Simulation summary

InGeO3 (space group P-31m), at 300 kelvin
functional: r2SCAN
cubic anharmonic force as a percentage of the harmonic force at classical thermal displacements: 16
percent of heat-carrying phonon scattering due to four-phonon processes: 5
wave-like tunneling share of κ_L in percent: 1

HfP2Se6 (space group R3), at 300 kelvin
functional: r²SCAN+rVV10
cubic anharmonic force as a percentage of the harmonic force at classical thermal displacements: 17
percent of heat-carrying phonon scattering due to four-phonon processes: 8
wave-like tunneling share of κ_L in percent: 2

inverse spinel cobalt gallate (space group Imma), at 300 kelvin
functional: r²SCAN+U
cubic anharmonic force as a percentage of the harmonic force at classical thermal displacements: 16
percent of heat-carrying phonon scattering due to four-phonon processes: 3
wave-like tunneling share of κ_L in percent: 2

W3MoTe6Se2 (space group P-6m2), at 600 kelvin
functional: r²SCAN+rVV10
cubic anharmonic force as a percentage of the harmonic force at classical thermal displacements: 19
percent of heat-carrying phonon scattering due to four-phonon processes: 5
wave-like tunneling share of κ_L in percent: 0.00

Ce2N2Se (space group P-3m1), at 300 kelvin
functional: r2SCAN
cubic anharmonic force as a percentage of the harmonic force at classical thermal displacements: 12
percent of heat-carrying phonon scattering due to four-phonon processes: 5
wave-like tunneling share of κ_L in percent: 1

hafnium oxysulfide (space group P213), at 600 kelvin
functional: r2SCAN
cubic anharmonic force as a percentage of the harmonic force at classical thermal displacements: 19
percent of heat-carrying phonon scattering due to four-phonon processes: 5
wave-like tunneling share of κ_L in percent: 5

cobalt manganese selenide (Co5MnSe8) (space group F-43m), at 300 kelvin
functional: r2SCAN
cubic anharmonic force as a percentage of the harmonic force at classical thermal displacements: 17
percent of heat-carrying phonon scattering due to four-phonon processes: 4
wave-like tunneling share of κ_L in percent: 2

silver chromium zirconium sulfide (AgCrZrS4) (space group Imma), at 300 kelvin
functional: r2SCAN
cubic anharmonic force as a percentage of the harmonic force at classical thermal displacements: 20
percent of heat-carrying phonon scattering due to four-phonon processes: 11
wave-like tunneling share of κ_L in percent: 9

thallium neodymium sulfide (TlNdS2) (space group R-3m), at 300 kelvin
functional: r²SCAN+rVV10
cubic anharmonic force as a percentage of the harmonic force at classical thermal displacements: 21
percent of heat-carrying phonon scattering due to four-phonon processes: 19
wave-like tunneling share of κ_L in percent: 4

lutetium aluminum oxide (Lu3AlO6) (space group Cmc21), at 300 kelvin
functional: r2SCAN
cubic anharmonic force as a percentage of the harmonic force at classical thermal displacements: 15
percent of heat-carrying phonon scattering due to four-phonon processes: 6
wave-like tunneling share of κ_L in percent: 7

BiB2O4(OH) (space group P31), at 300 kelvin
functional: r2SCAN
cubic anharmonic force as a percentage of the harmonic force at classical thermal displacements: 12
percent of heat-carrying phonon scattering due to four-phonon processes: 16
wave-like tunneling share of κ_L in percent: 37

vanadium sulfide (V7S8) (space group P-1), at 600 kelvin
functional: r2SCAN
cubic anharmonic force as a percentage of the harmonic force at classical thermal displacements: 24
percent of heat-carrying phonon scattering due to four-phonon processes: 7
wave-like tunneling share of κ_L in percent: 8

BaMg2V2O8 (space group R-3), at 300 K
functional: r2SCAN
cubic anharmonic force as a percentage of the harmonic force at classical thermal displacements: 15
percent of heat-carrying phonon scattering due to four-phonon processes: 9
wave-like tunneling share of κ_L in percent: 12

calcium magnesium tin oxide (CaMgSnO4) (space group Imma), at 600 kelvin
functional: r2SCAN
cubic anharmonic force as a percentage of the harmonic force at classical thermal displacements: 23
percent of heat-carrying phonon scattering due to four-phonon processes: 7
wave-like tunneling share of κ_L in percent: 17

barium scandium gallium selenide (Ba2ScGaSe5) (space group Cmc21), at 600 kelvin
functional: r²SCAN+rVV10
cubic anharmonic force as a percentage of the harmonic force at classical thermal displacements: 28
percent of heat-carrying phonon scattering due to four-phonon processes: 13
wave-like tunneling share of κ_L in percent: 18

L12 VPt3, at 600 kelvin
functional: r2SCAN
cubic anharmonic force as a percentage of the harmonic force at classical thermal displacements: 23
percent of heat-carrying phonon scattering due to four-phonon processes: 13
wave-like tunneling share of κ_L in percent: 5